| Crystal | Symmetry | Case | Functional | Remark | Result |
|---|---|---|---|---|---|
| ZrO2:Be (Pca2₁, 3.12% cation-site substitution, 1.56% of O sites vacant for charge balance) | - | on a (001) polar-phase template at 0% epitaxial strain, in its own energetically favored orientation, one Zr31BeO63 quasirandom configuration | HSE06 on r²SCAN+rVV10 geometries | not checked against measurements | highest filled level relative to the polar Pca21 film's (aligned at the anions) 0.00 eV; lowest empty level relative to the polar Pca21 film's (aligned at the anions) -0.02 eV |
| amorphous HfO2 film on amorphous SiO2 | - | O atom (bonded to 4 Hf at 2.06 to 2.44 Å; 4.1 Å from the defect's centre; 2.8 Å into the amorphous HfO2 from the interface) at interstitial O (charge -2; 0.3 Å into the amorphous SiO2 from the interface) in a stack | PBEsol ΔSCF on HSE06 geometries | atoms' shifts narrowly missed their lab check; one small model of the interface; includes a wider rearrangement of the stack; atoms move off their sites | core-level O 1s binding-energy shift (relative to the same atom without the defect) 0.06 eV; initial-state part of the O 1s shift (relative to the same atom without the defect) -0.03 eV; final-state (screening) part of the O 1s shift (relative to the same atom without the defect) 0.09 eV |
| a shorted capacitor of polar (Pca21) HfO2 (001) between Mo(110) electrodes | - | 8 cation planes thick, bcc Mo strained to fit the film, abrupt single-domain model, polarization counted from cubic fluorite, with 1/2 N added for each outermost cation at its top interface, polarized toward the top interface | TASK on r²SCAN+rVV10 geometries | the same calculation in HSE06 missed its lab check | electron barrier (interface that the polarization points away from) 2.34 eV; electron barrier (interface that the polarization points toward) 2.31 eV; hole barrier (interface that the polarization points away from) 3.48 eV; hole barrier (interface that the polarization points toward) 3.52 eV |
| m-ZrO2 | - | Ga-Cl pair (Ga_{Zr}–Cl_{O}), charge -1, spin 1/2, on the O site with 3 Zr at a mean 2.09 Å, about C1 symmetry, nucleus: Zr with 7 O at 2.07 to 2.27 Å, 3.18 Å from the atom with the most spin | r²SCAN on HSE06 geometries | hardly checked against measurements for such a metal; this charge is never the stable one; the orbital term is left out, and may be large; the isotropic part lacks core polarization; in a test radical the isotropic part was over 25% off the all-electron value | axial ⁹¹Zr hyperfine coupling b (A∥ = a + 2b) -6.36 MHz |
| (2×1) Si(100) with one iodine atom chemisorbed on each atom of the surface dimers | - | etch step (*Si)2(*SiI)SiI + Cl2(g) → (*Si)2SiICl + *SiICl (Cl2 breaking the Si-Si dimer bond), lateral cell size: 1.18 nm² | RPBE//r²SCAN+rVV10 | r2SCAN+rVV10 missed its lab check on barriers; a lower path may exist; includes the strain of a crowded layer; the saddle may be that of another motion | activation barrier (from the adsorbed state) 2.28 eV; transition-state energy (relative to the separated reactants) 2.34 eV; reverse barrier (from an intermediate) 1.15 eV; overall barrier (largest rise from any state to a later one) 2.34 eV |
| product complex of the gas-phase protolysis Ru(CH3)Cp(CO)2 + CH3OH → Ru(CH3O)(CH3)(CO)2 + CpH | - | spin singlet | ωB97X-D3(BJ) | - | H-C distance (bond that the reaction forms) 1.10 Å; H-C Mayer bond order (bond that the reaction forms) 0.92 |
| exchange reaction WH2Cl3(g) + SiH4(g) → WH3Cl2(g) + SiH3Cl(g) | - | - | transition-state theory with Eckart tunneling on PBE0-D3(BJ)//ωB97X-D3(BJ) | not checked against measurements; a structure keeps a stray imaginary mode; strong spin-orbit coupling is left out | log10 of the rate constant in cm³ molecule⁻¹ s⁻¹ (100 °C, high-pressure limit) -21.3; log10 of the rate constant in cm³ molecule⁻¹ s⁻¹ (200 °C, high-pressure limit) -19.8; log10 of the rate constant in cm³ molecule⁻¹ s⁻¹ (300 °C, high-pressure limit) -18.7; log10 of the rate constant in cm³ molecule⁻¹ s⁻¹ (400 °C, high-pressure limit) -18.0 |
| Cu | Fm-3m | ordered alloy with bismuth at a site fraction x = 1/16 on the copper sublattice, Cu15Bi, no net charge, symmetry Im-3m, stretched along [110], other stresses zero | r²SCAN | not checked against measurements; earlier instabilities weren't tested | ideal tensile strength (first peak of the true stress) 3.54 GPa; engineering tensile strain at the peak stress 6.9 %; change in the ideal tensile strength from the pure host's -34.9 % |
| non-crystalline In-Ga oxide of metal composition In:Ga = 1:1 | - | In atom (bonded to 5 O at 2.08 to 2.22 Å), pristine structure from quench run 6 | r²SCAN with semicore states | such values missed their lab check, which had only other elements; a learned potential made the glass | quadrupole coupling C_Q of ¹¹⁵In -131 MHz |
| Ru-Al compound RuAl | Pm-3m | I interstitial, I kicks out one Al and occupies its site, HI and H2 partial pressures of 1 bar each, neglecting compound formation | PBEsol on rescaled r²SCAN geometries | not checked against measurements; the lowest interstitial has a host atom off its site, which may take a high barrier to reach; the small cell strains the interstitial, raising its energy | log10 of the solubility in I atoms per host atom (100 °C) -111.5; log10 of the solubility in I atoms per host atom (400 °C) -64.0; log10 of the solubility in I atoms per host atom (800 °C) -41.9 |
| tetragonal (P42/nmc) HfO2 co-doped with 6.25 at.% Sr and 6.25 at.% Mo (cation basis) | - | fully relaxed, single Hf28Sr2Mo2O64 SQS | LDA | the same calculation in r2SCAN+rVV10 missed its lab check; the tetragonal cell is distorted, and is tetragonal only on average | energy relative to the polar Pca21 phase -4.4 meV per formula unit |
| monoclinic HfO2 | - | W-Ca pair (W_{Hf}–Ca_{Hf}), charge -2, spin 1, about C1 symmetry, nucleus: Hf with 7 O at 2.04 to 2.24 Å, 3.4 Å from the atom with the most spin | r²SCAN on HSE06 geometries | - | net spin on the atom (in its Voronoi cell) 0.008 electrons |
| GaMe3 adsorbed on β-Si3N4(0001) with 6.0 Si-H and 6.0 NH per nm² | - | adsorbed as the whole molecule, 0.67 per square nanometre | rev-vdW-DF2//r²SCAN+rVV10 | not checked against measurements | adsorption energy (negative if bound) -0.63 eV |
| clean GaAs(110) | - | recoil ejection of Ga from the surface, θ = 25° from the outward normal, φ random over open azimuths, Ga with 3 Ga-As surface bonds sitting 0.66 Å beneath the highest atom, ER = 6.752 eV, 1.35 nm² cell, T = 0 K, one trajectory | r²SCAN molecular dynamics | - | force pulling the Ga back (at 128.36 fs) 0.78 eV/Å; force pulling the Ga back (at 154.63 fs) 0.57 eV/Å; force pulling the Ga back (at 188.46 fs) 0.24 eV/Å |
| a-InGaZnO4 with 6.9 surface OH sites per nm² | - | band of the bend of OH bonded to Ga and In (the highest in wavenumber of 4 such; one mode per cell) at the reacting site before the step O-H* + WF6 → O-WF5* + HF, slab model with a cell area of 1.2 nm² | rev-vdW-DF2 | such values missed their lab check in r2SCAN+rVV10; one small patch, and a learned potential made the glass | harmonic wavenumber 1042 cm-1 |
| gallium nitride GaN | - | Fe interstitial, total magnetic moment 4 μB for q = +2 and 3 μB for q = +1 | HISS | such values missed their lab check | relaxation energy (charge +2, from the geometry of charge +1) 0.69 eV; Huang Rhys factor (charge +2, from the geometry of charge +1) 16; effective phonon energy (charge +2, along the +2/+1 configuration coordinate) 38 meV; relaxation energy (charge +1, from the geometry of charge +2) 0.74 eV; Huang Rhys factor (charge +1, from the geometry of charge +2) 17; effective phonon energy (charge +1, along the +2/+1 configuration coordinate) 38 meV |
| alpha-quartz SiO2 | P3221 | Hf on Si's site next to Zr on Si's site, charge -1, spin 1/2, about C1 symmetry | PBEsol on HSE06 geometries | a lower, rearranged state exists | net spin on all the Hf atoms 0.21 electrons; net spin on all the O atoms 0.35 electrons; net spin on all the Si atoms 0.02 electrons; net spin on all the Zr atoms 0.41 electrons |
| clean Ru(10-10) surface after addition of 17.4 O/nm² | - | recoil ejection of O from the surface, one trajectory with 6.749 eV imparted along the outward normal to the topmost atom, O, held to the surface by 2 O-Ru bonds, 0.92 nm² surface cell at 0 K | r²SCAN molecular dynamics | - | rise of the O (at 6.14 fs) 0.54 Å; rise of the O (at 13.39 fs) 1.06 Å; rise of the O (at 22.59 fs) 1.58 Å; rise of the O (at 34.46 fs) 2.08 Å; rise of the O (at 49.48 fs) 2.53 Å; rise of the O (at 72.99 fs) 3.04 Å |
| Ta-for-Si substitution at the (113) twin interface in TiSi2 with the C54 structure | - | solute coverage of one atom per 0.72 nm², a < b < c setting | GGA-PBEsol | not checked against measurements; the fracture surfaces are metastable | Rice-Wang change in the work of separation per solute atom (negative if embrittling) (solute at its most stable site on either fracture surface) 0.01 eV |
| planar-constrained hexagonal h-AlN with 8.33% of the cations replaced by Zn and 8.33% by Sn | - | fully relaxed, single Al40Zn4Sn4N48 SQS | HSE06 on r²SCAN+rVV10 geometries | not checked against measurements | energy relative to the wurtzite phase 258.2 meV per formula unit |
| Si2Cl6 on the Si-terminated (111) surface of CoSi2 precovered with 5.4 Co/nm² | - | periodic surface cell of 1.12 square nanometres | r²SCAN+rVV10//rev-vdW-DF2 | the same calculation in rev-vdW-DF2 missed its lab check on clean surfaces; may include the slab's own magnetism; it binds differently on the clean surface | change in adsorption energy from the clean surface (positive if weaker) -0.59 eV |
| polar orthorhombic (Pca21) HfO2 with Mg on 3.12% of the cation sites and W on 3.12% of the cation sites | - | cell and ions relaxed to zero stress, single Hf30MgWO64 SQS cell, single-domain state, 1 along the long axis, 3 along P measured from the fluorite phase | r²SCAN+rVV10 | not checked against measurements | elastic constant C11 383 GPa; elastic constant C22 405 GPa; elastic constant C33 396 GPa; elastic constant C23 129 GPa; elastic constant C13 109 GPa; elastic constant C12 146 GPa |
| the aqueous cleavage of the Ge-Ge bond of Ge(OH)-Ge at a corner of a ten-atom cage cut from germanium and capped with H, as on a (111) face (a cluster model of germanium) by HF2⁻ | - | 3 further explicit waters, etchant at 1 mol/L, associative path | PBE0-D3(BJ)/SMD//B3LYP-D4 | this method missed its lab check; in ωB97M-V/SMD it lies below a neighboring minimum, so is no barrier from that side | Gibbs energy of the third transition state relative to the separated reactants (2 H transfers, 25 °C) 126.0 kJ/mol; Gibbs energy of the fourth transition state relative to the separated reactants (H transfer, 25 °C) 128.5 kJ/mol |
| amorphous multicomponent oxide with In, Ga and Zn cations in a mole ratio of 2:1:2 | - | In atom (bonded to 6 O; 3.46 Å from the defect) at interstitial H (charge -1; as H on metal; nearest metals Ga at 1.6 Å, Ga at 1.9 Å, Zn at 3.1 Å, In at 3.1 Å and Ga at 3.4 Å) | r²SCAN | not checked against measurements; a learned potential made the glass; usually not the lowest form at this charge; includes a lasting rearrangement of the glass; without the cell's charged background, about 0.2 eV higher per unit of positive charge; with the core hole its sign may differ | initial-state In 1s binding-energy shift (relative to its element's mean in the defect-free film) -0.17 eV; initial-state In 1s binding-energy shift (relative to the same atom without the defect) 0.48 eV |
| adsorbate-free Al(111) surface | - | ordered monolayer of the amine C10H6F17N (R-NH2 → RNH2*, R = 1H,1H,2H,2H-perfluorodecyl), molecular coverage 2.9 nm⁻², 1 per periodic cell | rev-vdW-DF2 | this kind of calculation missed its lab check; such tilts were far too large | tilt of the tails from the surface normal 49 degrees |
| gaseous MnCp | - | name: (cyclopentadienyl)manganese | G0W0@ωB97X-D3(BJ)//ωB97X-D3(BJ) | not checked against measurements | binding energy of occupied level 13 (counted from the highest, with levels of like energy grouped) 18.1 eV; binding energy of occupied level 14 (counted from the highest, with levels of like energy grouped) 22.5 eV; binding energy of occupied level 15 (counted from the highest, with levels of like energy grouped) 27.0 eV |
| alpha-quartz GeO2 | P3_121 | Si-F pair (Si_{Ge}–F_{O}), charge 0, spin 1/2, about C1 symmetry, nucleus: O with 1 Si at 1.62 Å and 1 Ge at 1.75 Å, 3.49 Å from the atom with the most spin | HSE | this charge is never the stable one | principal ¹⁷O hyperfine value (smallest in size) -6.79 MHz; principal ¹⁷O hyperfine value (middle in size) -6.82 MHz; principal ¹⁷O hyperfine value (largest in size) -8.56 MHz; core-polarization part of the isotropic ¹⁷O hyperfine coupling 0.13 MHz |
| bare molybdenum (110) substrate | - | band of the B-Cl stretch of Cl bonded to B and two Mo (mixed with the Mo-B stretch of B bonded to two Cl and three Mo; B-Cl stretch of Cl bonded to B and Mo; one mode per cell) at the reacting site after the step BCl3 → BCl2* + Cl*, slab model with a cell area of 1.1 nm² | r²SCAN+rVV10 | the product may have lower forms | mean length of the stretching bonds 1.923 Å; Cartesian force constant between the bond's two atoms (along the bond) 4.6 eV/Å²; share of the named motion in the band 40 % |
| oxygen vacancy (V_O) in the vicinity of the β-Ga2O3(-201)/amorphous SiO2 interface | - | a-SiO2 side, 3.1 Å from interface 2, site with 2 Si nearest neighbors | TASK | one site in one model; includes a wider rearrangement of the stack; its rebonding leaves an atom further out short of a bond; not converged with the cell's size; the same calculation in HSE06 missed its lab check | transition level above valence band of β-Ga2O3 (+2/0) 3.08 eV |
| aqueous cleavage of the Ge-O bond of GeH(GeH3)2-OH (a cluster model of germanium) by acid hydrolysis with H3O⁺ | - | associative attack at 1 molar etchant, with 3 more water molecules included explicitly | ωB97M-V/C-PCM//B3LYP-D4 | this method missed its lab check | Gibbs energy of the reactant complex relative to the separated reactants (25 °C) 24.6 kJ/mol; Gibbs energy of the intermediate relative to the separated reactants (adduct, 25 °C) 17.5 kJ/mol; Gibbs energy of the product complex relative to the separated reactants (25 °C) 26.1 kJ/mol |
| In2O3 (cubic, Ia-3) with a substitutional F content of 4.8×10²⁰/cm³ (1.04% of O lattice sites) | - | neutral dopants arranged periodically, fixed undoped r2SCAN cell, without spin-orbit interaction | r²SCAN | the same calculation in HSE06 missed its lab check | Fermi level above the valence band edge 2.462 eV; rise of the absorption edge 0.824 eV; optical effective mass of the electrons 0.330 m_e; unscreened plasma energy 1.41 eV |
| second transition state in the aqueous cleavage of the Si-C bond of SiF3-CH=CH2 (a cluster model of a low-k film, as made or after a plasma) by acid hydrolysis with H3O⁺ | - | 3 further explicit waters, etchant at 1 mol/L, associative path; at this point: Si-O forms, Si-C breaks and 2 H transfers | ωB97M-V/SMD//B3LYP-D4 | - | Si-C Wiberg bond order (bond to the leaving group) 0.54; intrinsic atomic orbital charge on the central Si 1.97 e; intrinsic atomic orbital charge on the leaving C -0.67 e |